First-principles data

| Compound | Symmetry | Case | Functional | Remark | Surface energy [J/m2] | experimental value |
|---|---|---|---|---|---|---|
| rock-salt HfN | Fm$\bar{3}$m, No. 225 | (001) surface plane, 11.3 Å thick layer | PBE | doubtful: it includes the strain energy of another functional's geometry | 1.4 | - |
| hcp Rh | P63/mmc | (0001) surface, 15.2 Å film | MEAM (force field) | - | 2.5 | - |
| ε-FeSi | - | (001) surface plane, 8.8 Å thick layer | r²SCAN | - | 2.0 | - |
| B19 TiPt | Pmma | (100) surface, 9.1 Å film | LDA | doubtful: it includes the strain energy of another functional's geometry | 2.3 | - |
| triclinic MgAl$_4$ | P$\bar{1}$, No. 2 | (010) surface plane, 14.1 Å thick layer | EAM (force field) | doubtful | 1.0 | - |
| α-cristobalite SiO$_2$ | - | (100) surface plane, 12.6 Å thick layer | MACE-MPA-0 (machine-learned potential) | - | 1.8 | SiO2 (phase not stated): mean surface energy 0.287 J/m² |
| tetragonal GaBi | P4/nmm, No. 129 | (001) surface plane, 14.1 Å thick layer | PBE | doubtful: it includes the strain energy of another functional's geometry | 0.1 | - |
| monoclinic NiAgCu$_2$ | P2$_1$/m, No. 11 | (010) surface plane, 6.6 Å thick layer | r2SCAN+rVV10 | doubtful: it includes the strain energy of another functional's geometry | 1.8 | - |
| B1 PbSe | - | (001) surface plane, 9.2 Å thick layer | PET-OMat-S (machine-learned potential) | - | 0.2 | - |
| rhombohedral GaAlAs$_2$ | R3m, No. 160 | (11$\bar{2}$0) surface plane, 8.0 Å thick layer | BLYP | doubtful: it includes the strain energy of another functional's geometry | 0.5 | - |
| trigonal CdZnSeTe | P3m1, No. 156 | (11$\bar{2}$0) surface plane, 4.3 Å thick layer | PBE | - | 0.1 | - |
| orthorhombic Si$_2$CGe | Pmc2$_1$, No. 26 | (110) surface plane, 6.0 Å thick layer | PBE+D3 | doubtful: it includes the strain energy of another functional's geometry | 1.1 | - |
| orthorhombic Ca$_2$PdCd | Amm2, No. 38 | (010) surface plane, 6.2 Å thick layer | PET-OMat-S (machine-learned potential) | - | 0.6 | - |
| orthorhombic TiCrO$_4$ | Pmn2$_1$, No. 31 | (100) surface plane, 5.8 Å thick layer | r²SCAN | doubtful: it includes the strain energy of another functional's geometry | 1.1 | - |
| tetragonal AlVO$_4$ | I$\bar{4}$m2, No. 119 | (100) surface plane, 7.4 Å thick layer | SCAN | doubtful: it includes the strain energy of another functional's geometry | 0.5 | - |
| MoAs2 | C2/m | (100) surface, 3.9 Å film | LDA | doubtful: it includes the strain energy of another functional's geometry | 1.5 | - |
| hexagonal TiNiGa | P$\bar{6}$2m, No. 189 | (10$\bar{1}$0) surface plane, 11.6 Å thick layer | r²SCAN | doubtful: it includes the strain energy of another functional's geometry | 2.4 | - |
| In2SeS | Pmn21 | (100) surface, 6.0 Å film | RPBE | doubtful: it includes the strain energy of another functional's geometry | 0.4 | - |
| D019 WCo$_3$ | - | (0001) surface plane, 6.1 Å thick layer | EAM (force field) | - | 2.0 | - |
| fluorite-type LuH$_2$ | Fm$\bar{3}$m, No. 225 | (110) surface plane, 3.5 Å thick layer | r²SCAN | doubtful: it includes the strain energy of another functional's geometry | 1.3 | - |
| silver subfluoride (Ag$_2$F) | P$\bar{3}$m1, No. 164 | (11$\bar{2}$0) surface plane, 7.6 Å thick layer | PBE | - | 0.6 | - |
| RuNiSi2 | P4/mmm | (110) surface, 8.2 Å film | RPBE | doubtful: it includes the strain energy of another functional's geometry | 0.9 | - |
| trigonal KAlMo$_2$O$_8$ | P$\bar{3}$m1, No. 164 | (10$\bar{1}$0) surface plane, 4.9 Å thick layer | PET-MAD-S 1.6 (machine-learned potential) | - | 2.3 | - |
| rhombohedral InAlS$_3$ | R3c, No. 161 | (11$\bar{2}$0) surface plane, 9.5 Å thick layer | PET-OMat-S (machine-learned potential) | - | 0.3 | - |
| trigonal Pt$_2$Ni | P$\bar{3}$m1, No. 164 | (0001) surface plane, 19.4 Å thick layer | PBE | doubtful: it includes the strain energy of another functional's geometry | 1.0 | - |
| rock-salt InN | Fm$\bar{3}$m, No. 225 | (001) surface plane, 7.0 Å thick layer | WC | doubtful: it includes the strain energy of another functional's geometry | 0.9 | - |
| orthorhombic Au$_2$O$_3$ | Fdd2, No. 43 | (010) surface plane, 9.7 Å thick layer | PET-OMAD-S (machine-learned potential) | - | 1.4 | - |
| cubic AuLiGa | F$\bar{4}$3m, No. 216 | (110) surface plane, 19.1 Å thick layer | PET-MAD-S 1.6 (machine-learned potential) | - | 0.6 | - |
| NbWTi2O8 | Immm | (001) surface, 6.8 Å film | SevenNet-l3i5 (machine-learned potential) | - | 0.4 | - |
| 2H-CuGaO$_2$ | - | (11$\bar{2}$0) surface plane, 4.5 Å thick layer | SevenNet-l3i5 (machine-learned potential) | - | 0.9 | - |
| beta-Hg | I4/mmm | (110) surface, 13.4 Å film | LDA | doubtful: it includes the strain energy of another functional's geometry | 0.4 | - |
| cristobalite-type GeO$_2$ | P4$_1$2$_1$2, No. 92 | (001) surface plane, 7.3 Å thick layer | PET-MAD-S 1.6 (machine-learned potential) | - | 1.7 | - |